{"formula": "Ru₂MnGa", "sg": "Fm-3m, #225", "case": "in the Co₂MnGa lattice", "xc": "r2SCAN", "remark": "without LO-TO splitting", "ω_max(Γ) [cm⁻¹]": 325}
{"formula": "Mo2Ni", "sg": "I4/mcm", "xc": "r2SCAN", "remark": "without LO-TO splitting", "ω_max(Γ) [cm⁻¹]": 331}
{"formula": "V₂Tl", "sg": "I4/mmm, #139", "case": "in the Nb₂Tl lattice", "xc": "HSE06", "remark": "without LO-TO splitting", "ω_max(Γ) [cm⁻¹]": 226}
{"formula": "SbGa₂NAs₂", "sg": "Imm2, #44", "xc": "PET-MAD-S 1.6 (machine-learned potential)", "remark": "doubtful: it relaxed to a cell whose proportions differ from the given one's by over 8%; without LO-TO splitting", "ω_max(Γ) [cm⁻¹]": 381}
{"formula": "Sr2SiF8", "sg": "C2/m", "case": "+3% uniaxial strain along [001]", "xc": "HSE06", "remark": "without LO-TO splitting", "ω_max(Γ) [cm⁻¹]": 806}
{"formula": "double perovskite MgLa₂GeO₆", "case": "at p = 5 GPa", "xc": "PBE0", "remark": "without LO-TO splitting", "ω_max(Γ) [cm⁻¹]": 766}
{"formula": "TiNi₅", "sg": "Cmmm, #65", "case": "under uniaxial strain of -2% in the [001] direction", "xc": "r2SCAN", "remark": "without LO-TO splitting", "ω_max(Γ) [cm⁻¹]": 287}
{"formula": "Ag3TaSSe3", "sg": "R3m", "xc": "r2SCAN", "remark": "without LO-TO splitting", "ω_max(Γ) [cm⁻¹]": 384}